Calculated properties

Task: estimate the r2SCAN+rVV10 result for orthorhombic Ba2CdPuS5 (space group Cmc21, no. 36).
Answer: magnetization 0.20 T

Q: What does r2SCAN+rVV10 give for RbMnUSe3 (space group Cmcm)?
A: The magnetization is 0.13 T and the spin polarisation P(EF) is -100 %.

Task: estimate the r²SCAN result for Fe2Pd6Cu (space group Fmmm).
Answer: magnetization 0.80 T and spin polarisation P(EF) -56 %

Task: estimate the r²SCAN result for KYbW2O8 (space group C2/c).
Answer: magnetization 0.075 T

Q: What does r²SCAN give for orthorhombic CrNi5Pt6 (space group Immm, no. 71)?
A: The magnetization is 0.21 T and the spin polarisation P(EF) is -68 %.

Task: estimate the r²SCAN result for orthorhombic La3Al2Si3 (space group Cmcm, no. 63).
Answer: magnetization 0.031 T and spin polarisation P(EF) -26 %

Q: What does r²SCAN give for orthorhombic V3Cr5 (space group Cmmm, no. 65)?
A: The magnetization is 0.22 T and the spin polarisation P(EF) is -71 %.

Q: What does r²SCAN give for tetragonal CrPt2Cu (space group P4/mmm, no. 123)?
A: The magnetization is 0.69 T and the spin polarisation P(EF) is 71 %.

Q: What does r²SCAN give for MgTi5Mn4 (space group P4/mmm)?
A: The magnetization is 0.15 T and the spin polarisation P(EF) is -63 %.

Q: What does r²SCAN give for monoclinic TiNi2Pd6 (space group C2/m, no. 12)?
A: The magnetization is 0.17 T and the spin polarisation P(EF) is -60 %.

Task: estimate the r2SCAN+U result for tetragonal Sr2CuFeO6 (space group P4/mmm, no. 123).
Answer: magnetization 0.037 T and spin polarisation P(EF) -28 %

Q: What does r²SCAN give for monoclinic CaEu(CN2)Cl2 (space group Cm, no. 8)?
A: The magnetization is 0.60 T.

Task: estimate the r²SCAN result for hexagonal MnPdCu6 (space group P-6m2, no. 187).
Answer: magnetization 0.51 T and spin polarisation P(EF) -31 %

Task: estimate the r²SCAN result for LiPuO2(AsO4) (space group P-1).
Answer: magnetization 0.18 T

Q: What does r²SCAN give for cubic Sr2PtInO6 (space group Fm-3m, no. 225)?
A: The magnetization is 0.087 T and the spin polarisation P(EF) is -64 %.

Task: estimate the r²SCAN result for monoclinic Ag3IrF7 (space group Cm, no. 8).
Answer: magnetization 0.073 T

Task: estimate the r²SCAN result for monoclinic Pd12Pt5Au (space group C2/m, no. 12).
Answer: magnetization 0.29 T and spin polarisation P(EF) -48 %

Q: What does r2SCAN+U give for cubic Cs2MgVF6 (space group Fm-3m, no. 225)?
A: The magnetization is 0.23 T.

Q: What does r²SCAN give for monoclinic NaAm3Ti2Sb2O14 (space group C2/m, no. 12)?
A: The magnetization is 0.76 T.

Q: What does r²SCAN give for tetragonal VNi8 (space group I4/mmm, no. 139)?
A: The magnetization is 0.35 T and the spin polarisation P(EF) is -64 %.

Q: What does r²SCAN give for trigonal Cr2Se3 (space group P-31c, no. 163)?
A: The magnetization is 0.68 T and the spin polarisation P(EF) is 100 %.

Q: What does r2SCAN+U give for monoclinic K5PuO5 (space group C2/c, no. 15)?
A: The magnetization is 0.16 T.

Q: What does r²SCAN give for trigonal Ti3CoNi2 (space group P-3m1, no. 164)?
A: The magnetization is 0.19 T and the spin polarisation P(EF) is 28 %.

Task: estimate the r2SCAN+rVV10 result for orthorhombic Ba2YMnTe5 (space group Cmc21, no. 36).
Answer: magnetization 0.15 T and spin polarisation P(EF) 99 %